Task: estimate the r2SCAN+rVV10 result for a cubic holmium arsenide (100)/cubic FeNi3(100) junction.
Answer: work of separation 2.59 J/m², shortest distance across 2.33 Å and contact potential -0.82 eV

Task: estimate the r2SCAN meta-GGA result for interfacial nitrogen impurity on silicon lattice sites, Ti5Si3(0001) on Si(111) (1.95 x 10^14 cm^-2) (remark: another sort of site lies lower; the contact is strongly strained; a lone dopant may differ; an idealized interface; this method failed its lab check).
Answer: energy relative to the main interface site (in place of Si, in the interior of Si) 4.18 eV, energy relative to the main interface site (as an interstitial, in the interior of Si) 3.90 eV, energy relative to the main interface site (in place of Si, in the sixth atomic layer of Si) 3.96 eV, energy relative to the main interface site (in place of Si, in the third atomic layer of Si) 3.58 eV, energy relative to the main interface site (in place of Si, in the first atomic layer of Si) 2.01 eV and energy relative to the main interface site (in place of Si, in the second atomic layer of Ti5Si3) 0.00 eV